Formula & Symmetry & Case & Method & Result \\
\hline
galena (lead(II) sulfide) & - & [110] axis strained by +1%, remaining dimensions unchanged & r²SCAN & strain energy E$_s$ 0.801 meV per atom; σ$_{uniaxial}$ (tensile > 0) 0.957 GPa \\
β-silicon nitride & - & -0.75% [11-20] uniaxial strain & r²SCAN & strain energy E$_s$ 0.624 meV per atom; σ$_{uniaxial}$ (tensile > 0) -2.553 GPa \\
orthorhombic AgBaLaS$_3$ & Cmcm & +1.5% [001] uniaxial strain & MACE-MPA-0 (machine-learned potential) & strain energy E$_s$ 1.181 meV per atom; σ$_{uniaxial}$ (tensile > 0) 0.938 GPa \\
tetragonal Al$_2$FeRh$_3$ & P4/mmm & [100] axis strained by +3%, remaining dimensions unchanged & SevenNet-l3i5 (machine-learned potential) & strain energy E$_s$ 7.093 meV per atom; σ$_{uniaxial}$ (tensile > 0) 5.507 GPa \\
orthorhombic cadmium metaborate & Cccm & -0.8% [100] uniaxial strain & PET-OMat-S (machine-learned potential) & strain energy E$_s$ 0.825 meV per atom; σ$_{uniaxial}$ (tensile > 0) -3.366 GPa \\
ZnAlBO4 & I-4 & +1.6% biaxial strain in the (001) plane, other dimensions held & vdW-DF3-opt1 & strain energy E$_s$ 4.976 meV per atom; average of the two in-plane principal stresses (tension taken as positive) 5.329 GPa \\
rhombohedral GeSc$_2$Se$_6$Si & R3 & (0001)-plane biaxial strain: -3% & rVV10 & strain energy E$_s$ 16.46 meV per atom; average of the two in-plane principal stresses (tension taken as positive) -3.629 GPa \\
monoclinic MoTa$_{10}$W & C2/m & (001)-plane biaxial strain: +0.75% & PET-MAD-S 1.6 (machine-learned potential) & strain energy E$_s$ 1.236 meV per atom; average of the two in-plane principal stresses (tension taken as positive) 1.499 GPa \\
orthorhombic GeSi$_3$ & Cmcm & ε$_{biax}$ = -2.25% in the (001) plane, all other strains zero & DFT-LDA & strain energy E$_s$ 15.38 meV per atom; average of the two in-plane principal stresses (tension taken as positive) -5.593 GPa \\
tetragonal Al$_2$GaP$_3$ & I-4m2 & (001)-plane biaxial strain: -2% & GFN1-xTB (tight binding) & strain energy E$_s$ 5.811 meV per atom; average of the two in-plane principal stresses (tension taken as positive) -2.210 GPa \\
ZnO & F-43m & -0.8% biaxial strain in the (110) plane & MACE-MPA-0 (machine-learned potential) & strain energy E$_s$ 1.033 meV per atom; average of the two in-plane principal stresses (tension taken as positive) -1.668 GPa \\
rhombohedral zinc silicon nitride & R3m & +4.5% [1-100]/[0001] shear strain & r²SCAN & strain energy E$_s$ 5.257 meV per atom; τ 3.556 GPa \\
trigonal Al$_2$In$_4$P$_3$Sb$_3$ & P3m1 & -0.8% [11-20] uniaxial strain & MACE-MPA-0 (machine-learned potential) & strain energy E$_s$ 0.365 meV per atom; σ$_{uniaxial}$ (tensile > 0) -0.502 GPa \\
monoclinic Ge$_5$S$_2$SnTe$_4$ & Cm & [100] axis strained by +2%, remaining dimensions unchanged & PET-MAD-S 1.6 (machine-learned potential) & strain energy E$_s$ 2.359 meV per atom; σ$_{uniaxial}$ (tensile > 0) 1.239 GPa \\
monoclinic diindium pentatelluride & C2/m & +0.75% [010] uniaxial strain & rVV10 & strain energy E$_s$ 0.259 meV per atom; σ$_{uniaxial}$ (tensile > 0) 0.310 GPa \\
InAl2BN4 & P-42m & +1% biaxial strain in the (001) plane & PBEsol+D3(BJ) & strain energy E$_s$ 2.016 meV per atom; average of the two in-plane principal stresses (tension taken as positive) 3.111 GPa \\
triclinic Cu$_2$S$_3$SeSiSr & P1 & ε$_{biax}$ = +1.6% in the (001) plane, all other strains zero & r²SCAN & strain energy E$_s$ 4.911 meV per atom; average of the two in-plane principal stresses (tension taken as positive) 2.244 GPa \\
monoclinic Br$_2$S$_2$Zr & C2/m & ε$_{biax}$ = +2% in the (001) plane, all other strains zero & r²SCAN+D3(BJ)-ATM & strain energy E$_s$ 5.675 meV per atom; average of the two in-plane principal stresses (tension taken as positive) 1.642 GPa \\
alpha-zinc diphosphide & P4$_3$2$_1$2 & (001)-plane biaxial strain: +1% & PET-OMat-S (machine-learned potential) & strain energy E$_s$ 1.626 meV per atom; average of the two in-plane principal stresses (tension taken as positive) 1.280 GPa \\
orthorhombic Cl$_4$CsK$_3$ & Cmmm & (010)-plane biaxial strain: +3% & r²SCAN & strain energy E$_s$ 7.615 meV per atom; average of the two in-plane principal stresses (tension taken as positive) 1.083 GPa \\
orthorhombic CdGeLi$_2$Se$_2$Te$_2$ & Fmm2 & (010)-plane biaxial strain: +2% & PET-OMat-S+D3(BJ) (machine-learned potential) & strain energy E$_s$ 3.765 meV per atom; average of the two in-plane principal stresses (tension taken as positive) 1.098 GPa \\
rhombohedral In$_2$N$_7$Sc$_3$Y$_2$ & R3m & (0001)-plane biaxial strain: -3% & r²SCAN & strain energy E$_s$ 32.84 meV per atom; average of the two in-plane principal stresses (tension taken as positive) -14.53 GPa \\
rhombohedral BaLaNO & R3m & ε$_{biax}$ = +1.5% in the (10-10) plane, all other strains zero & TM & strain energy E$_s$ 5.151 meV per atom; average of the two in-plane principal stresses (tension taken as positive) 2.921 GPa \\
tetragonal Al$_4$As$_3$P & P-4m2 & (001)-plane biaxial strain: +2% & GFN1-xTB (tight binding) & strain energy E$_s$ 4.220 meV per atom; average of the two in-plane principal stresses (tension taken as positive) 1.529 GPa \\